Calculated properties

r²SCAN shifted to the HSE06 gap gives ordered Mg0.5Hg0.5S (P3m1) a calculated onset above band gap of 0.02 eV, an onset of direct absorption at 10 per μm of 2.87 eV, a direct absorption at 589 nm of 4.3 per μm and an efficiency of an ideal solar cell 0.5 μm thick by direct absorption of 27.1 %. r²SCAN shifted to the HSE06 gap predicts that Cd2CaK2O4 (C2/m) has a calculated onset above band gap of 0.14 eV, an onset of direct absorption at 10 per μm of 3.69 eV, a direct absorption at 589 nm of 0.00 per μm and an efficiency of an ideal solar cell 0.5 μm thick by direct absorption of 7.7 %. r²SCAN+rVV10 shifted to the HSE06 gap gives GeH3SBr3 (Pc) a calculated onset above band gap of 0.09 eV, an onset of direct absorption at 10 per μm of 2.78 eV, a direct absorption at 589 nm of 2.0 per μm and an efficiency of an ideal solar cell 0.5 μm thick by direct absorption of 22.0 %. r²SCAN shifted to the HSE06 gap predicts that GdAg2O4 (C2/c) has a calculated onset above band gap of 0.09 eV, an onset of direct absorption at 10 per μm of 1.79 eV, a direct absorption at 589 nm of 25 per μm and an efficiency of an ideal solar cell 0.5 μm thick by direct absorption of 24.8 %. r²SCAN+rVV10 shifted to the HSE06 gap gives BiCdCaSrAs (Cmc2_1) a calculated onset above band gap of 0.38 eV, an onset of direct absorption at 10 per μm of 2.02 eV, a direct absorption at 589 nm of 11 per μm and an efficiency of an ideal solar cell 0.5 μm thick by direct absorption of 19.8 %. r²SCAN+rVV10 shifted to the HSE06 gap predicts that CrKGeSe3 (P2_1/m) has a calculated onset above band gap of 0.30 eV, an onset of direct absorption at 10 per μm of 1.88 eV, a direct absorption at 589 nm of 9.0 per μm and an efficiency of an ideal solar cell 0.5 μm thick by direct absorption of 23.9 %. r²SCAN shifted to the HSE06 gap predicts that ZrCu2TeSeS (C2/m) has a calculated onset above band gap of 0.28 eV, an onset of direct absorption at 10 per μm of 1.73 eV, a direct absorption at 589 nm of 15 per μm and an efficiency of an ideal solar cell 0.5 μm thick by direct absorption of 13.8 %. r²SCAN shifted to the HSE06 gap gives Ac2CaH8 (Immm) a calculated onset above band gap of 1.08 eV, an onset of direct absorption at 10 per μm of 3.76 eV, a direct absorption at 589 nm of 0.00 per μm and an efficiency of an ideal solar cell 0.5 μm thick by direct absorption of 0.9 %. r²SCAN+rVV10 shifted to the HSE06 gap predicts that Cs3Sc2As3 (P21/m) has a calculated onset above band gap of 0.83 eV, an onset of direct absorption at 10 per μm of 2.29 eV, a direct absorption at 589 nm of 3.4 per μm and an efficiency of an ideal solar cell 0.5 μm thick by direct absorption of 17.1 %. r²SCAN+rVV10 shifted to the HSE06 gap predicts that PbBi4Te7 (P-3m1) has a calculated onset above band gap of 0.24 eV, an onset of direct absorption at 10 per μm of 1.47 eV, a direct absorption at 589 nm of 82 per μm and an efficiency of an ideal solar cell 0.5 μm thick by direct absorption of 24.0 %. r²SCAN+rVV10 shifted to the HSE06 gap predicts that Pb2SICl (P3m1) has a calculated onset above band gap of 0.49 eV, an onset of direct absorption at 10 per μm of 3.27 eV, a direct absorption at 589 nm of 0.00 per μm and an efficiency of an ideal solar cell 0.5 μm thick by direct absorption of 5.3 %. r²SCAN+U shifted to the HSE06 gap gives Fe5CrP6O24 (R3) a calculated onset above band gap of 0.01 eV, an onset of direct absorption at 10 per μm of 2.52 eV, a direct absorption at 589 nm of 0.00 per μm and an efficiency of an ideal solar cell 0.5 μm thick by direct absorption of 6.3 %. r²SCAN+rVV10 shifted to the HSE06 gap predicts that AgCaSbTe3 (P2_1/m) has a calculated onset above band gap of 0.24 eV, an onset of direct absorption at 10 per μm of 1.71 eV, a direct absorption at 589 nm of 25 per μm and an efficiency of an ideal solar cell 0.5 μm thick by direct absorption of 26.3 %. r²SCAN shifted to the HSE06 gap gives MgZn2N2 (P-3m1) a calculated onset above band gap of 0.02 eV, an onset of direct absorption at 10 per μm of 2.68 eV, a direct absorption at 589 nm of 6.9 per μm and an efficiency of an ideal solar cell 0.5 μm thick by direct absorption of 31.1 %. r²SCAN shifted to the HSE06 gap predicts that RhAg2TlF8 (P2/m) has a calculated onset above band gap of 0.42 eV, an onset of direct absorption at 10 per μm of 2.76 eV, a direct absorption at 589 nm of 0.98 per μm and an efficiency of an ideal solar cell 0.5 μm thick by direct absorption of 17.5 %. r²SCAN+U shifted to the HSE06 gap gives Ti2NaCl6 (C2/m) a calculated onset above band gap of 0.00 eV, an onset of direct absorption at 10 per μm of 1.04 eV and a direct absorption at 589 nm of 0.082 per μm. r²SCAN+rVV10 shifted to the HSE06 gap predicts that Cs4V2S7 (C2/m) has a calculated onset above band gap of 0.03 eV, an onset of direct absorption at 10 per μm of 2.27 eV, a direct absorption at 589 nm of 2.2 per μm and an efficiency of an ideal solar cell 0.5 μm thick by direct absorption of 20.9 %. r²SCAN+U+rVV10 shifted to the HSE06 gap gives MoLiRbCl6 (C2) a calculated onset above band gap of 0.12 eV, an onset of direct absorption at 10 per μm of 3.10 eV, a direct absorption at 589 nm of 0.00 per μm and an efficiency of an ideal solar cell 0.5 μm thick by direct absorption of 18.2 %. r²SCAN+rVV10 shifted to the HSE06 gap predicts that AgIn3P2Se2 (P-4m2) has a calculated onset above band gap of 0.04 eV, an onset of direct absorption at 10 per μm of 2.25 eV, a direct absorption at 589 nm of 6.4 per μm and an efficiency of an ideal solar cell 0.5 μm thick by direct absorption of 28.5 %. r²SCAN+rVV10 shifted to the HSE06 gap predicts that Pu2Tl3LiS6 (C2/m) has a calculated onset above band gap of 0.34 eV, an onset of direct absorption at 10 per μm of 1.79 eV, a direct absorption at 589 nm of 8.8 per μm and an efficiency of an ideal solar cell 0.5 μm thick by direct absorption of 26.1 %. r²SCAN shifted to the HSE06 gap predicts that ordered Mg2.5Zn0.5N2 (Pmmn) has a calculated onset above band gap of 0.20 eV, an onset of direct absorption at 10 per μm of 3.38 eV, a direct absorption at 589 nm of 0.00 per μm and an efficiency of an ideal solar cell 0.5 μm thick by direct absorption of 16.0 %. r²SCAN+rVV10 shifted to the HSE06 gap predicts that Pr2LaK3Te6 (C2/m) (remark: 4f levels left out) has a calculated onset above band gap of 0.67 eV, an onset of direct absorption at 10 per μm of 2.79 eV, a direct absorption at 589 nm of 0.00 per μm and an efficiency of an ideal solar cell 0.5 μm thick by direct absorption of 6.9 %. r²SCAN+rVV10 shifted to the HSE06 gap predicts that PbS (P63/mmc) has a calculated onset above band gap of 0.01 eV, an onset of direct absorption at 10 per μm of 2.33 eV and an efficiency of an ideal solar cell 0.5 μm thick by direct absorption of 23.8 %. r²SCAN+U shifted to the HSE06 gap gives WMnCeNaO6 (R3m) a calculated onset above band gap of 0.51 eV, an onset of direct absorption at 10 per μm of 3.37 eV, a direct absorption at 589 nm of 0.00 per μm and an efficiency of an ideal solar cell 0.5 μm thick by direct absorption of 7.5 %. r²SCAN shifted to the HSE06 gap gives ZnB9N (R-3m) a calculated onset above band gap of 0.85 eV, an onset of direct absorption at 10 per μm of 3.35 eV, a direct absorption at 589 nm of 0.00 per μm and an efficiency of an ideal solar cell 0.5 μm thick by direct absorption of 9.9 %. r²SCAN+rVV10 shifted to the HSE06 gap gives Si2PoSe3 (Cm) a calculated onset above band gap of 0.61 eV, an onset of direct absorption at 10 per μm of 3.22 eV, a direct absorption at 589 nm of 0.093 per μm and an efficiency of an ideal solar cell 0.5 μm thick by direct absorption of 11.6 %. r²SCAN+rVV10 shifted to the HSE06 gap gives CuKRb4Sb2 (R-3m) a calculated onset above band gap of 0.70 eV, an onset of direct absorption at 10 per μm of 2.27 eV, a direct absorption at 589 nm of 2.5 per μm and an efficiency of an ideal solar cell 0.5 μm thick by direct absorption of 15.8 %. r²SCAN+rVV10 shifted to the HSE06 gap predicts that SnCa2Te3 (P-3m1) has a calculated onset above band gap of 0.30 eV, an onset of direct absorption at 10 per μm of 2.39 eV, a direct absorption at 589 nm of 1.8 per μm and an efficiency of an ideal solar cell 0.5 μm thick by direct absorption of 20.2 %. r²SCAN+U shifted to the HSE06 gap predicts that CaNi2P4O14 (P1) has a calculated onset above band gap of 0.01 eV, an onset of direct absorption at 10 per μm of 1.14 eV, a direct absorption at 589 nm of 14 per μm and an efficiency of an ideal solar cell 0.5 μm thick by direct absorption of 32.9 %. r²SCAN+rVV10 shifted to the HSE06 gap predicts that ordered K0.5Na1.5ZrSe3 (C2/m) has a calculated onset above band gap of 0.26 eV, an onset of direct absorption at 10 per μm of 2.74 eV, a direct absorption at 589 nm of 0.00 per μm and an efficiency of an ideal solar cell 0.5 μm thick by direct absorption of 10.4 %. r²SCAN shifted to the HSE06 gap gives EuLiPS4 (I4_1/acd) a calculated onset above band gap of 0.05 eV, an onset of direct absorption at 10 per μm of 2.87 eV, a direct absorption at 589 nm of 0.00 per μm and an efficiency of an ideal solar cell 0.5 μm thick by direct absorption of 11.1 %. r²SCAN+rVV10 shifted to the HSE06 gap predicts that CeAgTeSe (R-3m) has a calculated onset above band gap of 0.21 eV, an onset of direct absorption at 10 per μm of 3.36 eV, a direct absorption at 589 nm of 0.00 per μm and an efficiency of an ideal solar cell 0.5 μm thick by direct absorption of 9.3 %.